Calculated properties

Compound & Space group & Method & C11 [GPa] & C12 [GPa] & C44 [GPa] & max. Γ phonon freq. (computed cell) [cm⁻¹] \\
\hline
Na2MnH6 & Fm-3m & SevenNet-0 (machine-learned potential) & 4.92 & 8.85 & -4.82 & 1715 \\